With transition-state theory on rev-vdW-DF2//r²SCAN+rVV10, we obtain for the reaction N-H* + Ru(EtCp)2 → N-Ru(EtCp)* + EtCpH (Ru(EtCp)2 = bis(ethylcyclopentadienyl)ruthenium) at a full inhibitor layer of benzotriazole (bound by benzotriazole + NH2* → C6H4N3* + NH3; 3.4 per nm²), less one molecule per cell, on NH$_{2}$/NH-terminated amorphous Si$_{3}$N$_{4}$ (4.3 NH$_{2}$/nm², 4.3 NH/nm²) (1.16 nm² cell, gas at 10 Pa) (remark: not checked against measurements; its edge-sharing tetrahedra may be unusually reactive; one patch of a glass that a learned potential made; the slab has a lower form; with estimated vibrations) a log10 of net reaction events per site per second at 150 °C, disregarding competing reactions of -24.6, a log10 of net reaction events per site per second at 250 °C, disregarding competing reactions of -20.2 and a log10 of net reaction events per site per second at 350 °C, disregarding competing reactions of -17.1.
With r²SCAN-D4//ωB97X-D3(BJ), we obtain for the dissociation of an isolated AlCl2(OH) molecule into AlCl(OH) and Cl⁻ upon capture of a free electron (remark: not checked against measurements) a thermochemical reaction threshold ΔE(0 K) of 1.36 eV.
With transition-state theory on rev-vdW-DF2//r²SCAN+rVV10, we obtain for the reaction O-H* + MoOCl4 → O-MoOCl3* + HCl at a full inhibitor layer of acetylacetone (enol) (bound by Hacac + OH* → C5H7O2* + H2O; 3.6 per nm²) on a-Al$_{2}$O$_{3}$ slab with 7.2 surface OH per nm² (1.11 nm² cell, gas at 10 Pa) (remark: not checked against measurements; from a constrained structure, not a true saddle; one patch of a glass that a learned potential made; the slab has a lower form; with estimated vibrations) a log10 of the reactive sticking probability at 400 °C of -14.5.
With optB88-vdW//rev-vdW-DF2, we obtain for the surface reaction HCOOH(ads) + Cl(ads) → HCOO(ads) + HCl(ads) on Rh(111) bearing 6.0 preadsorbed Cl per nm² (1.01 nm² cell) (remark: not checked against measurements) a ΔE$_{r}$ (each adsorbed species calculated separately) of 0.38 eV.
With B2GP-PLYP-D3(BJ)//ωB97X-D3(BJ), we obtain for the gas-phase dissociative ionization e⁻ + PhNMe2 → C8H10N⁺ (SMILES [CH2]N(C)c1ccccc1) + H + 2 e⁻ (parent molecule: N,N-dimethylaniline) (remark: this method's mean absolute error is over its lab check's limit) a thermochemical reaction threshold ΔE(0 K) of 9.29 eV.
With r²SCAN, we obtain for an unsupported 1.17-nm-thick nanosheet with (010) faces, made of NiSi (Pnma) (7 atomic layers, 300 K, current along [100]) (remark: not checked against measurements) a ballistic Landauer conductance per unit width at μ − E$_{F}$ = -0.2 eV of 9.39 G₀/nm, a ballistic Landauer conductance per unit width at μ − E$_{F}$ = -0.1 eV of 9.22 G₀/nm, a ballistic Landauer conductance per unit width at μ − E$_{F}$ = +0.1 eV of 9.43 G₀/nm and a ballistic Landauer conductance per unit width at μ − E$_{F}$ = +0.2 eV of 9.13 G₀/nm.
Calculations on Cl⁺ fragment ion production via e⁻ + SiHCl$_{2}$ → SiHCl + Cl⁺ + 2e⁻ in the gas phase with B2GP-PLYP-D3(BJ)//ωB97X-D3(BJ) (remark: not checked against measurements) yield a thermochemical reaction threshold ΔE(0 K) of 16.25 eV.
Calculations on the CCHCH$_{2}$CCCH$_{2}$CH$_{2}$CO* + O* → CCHCHCCCH$_{2}$CH$_{2}$CO* + OH* step on the (0001) surface of Ru with r²SCAN+rVV10//rev-vdW-DF2 (remark: not checked against measurements) yield a ΔE$_{r}$ (each adsorbed species calculated separately) of 0.50 eV.
Calculations on rutile TiO2 with 4 In for Ti and 4 Ta for Ti in 8 formula units (lowest arrangement found, stress-free, space group P-421m, the ideal rutile cell's axes a ≤ b) with PBEsol on r²SCAN+rVV10 geometries (remark: this method missed its lab check) yield an optical dielectric constant ε$_{opt}$ (E ∥ a) of 5.12, an electronic dielectric constant ε$_{∞}$ along b of 5.12 and a high-frequency dielectric constant along c of 5.51.
Calculations on the removal of one surface atom as ZnF2(g) on rearranged model of amorphous InGaZnO$_{4}$ with OH termination in which fluorine replaces 5.2 OH groups per square nanometer (1.16 nm² cell) with RPBE//r²SCAN+rVV10 (remark: not checked against measurements; an upper bound; one patch of a glass that a learned potential made) yield an E$_{rem}$, lowest value among the sites found, any ligands sourced from the surface of 2.94 eV.
Calculations on an In atom (bonded to 5 O at 2.08 to 2.17 Å) in In-Ga-Zn oxide (amorphous, 5:1:6 metal atomic ratio) (defect-free, quenched sample 4) with HSE06 on r²SCAN geometries (remark: such values missed their lab check, which had only other elements; a learned potential made the glass) yield a ¹¹⁵In nuclear quadrupole coupling constant (C_Q) of 122 MHz.
Calculations on antipolar orthorhombic (Pbca) Hf0.5Zr0.5O2 with Ce on 6.25% of the cation sites (clamped to the polar phase's (001) plane at -3% biaxial strain, in its own lowest orientation, one quasi-random Hf15Zr15Ce2O64 cell) with r²SCAN+rVV10 yield an effective coordination number of oxygen of 3.4 and a mean bond length around O of 2.140 angstrom.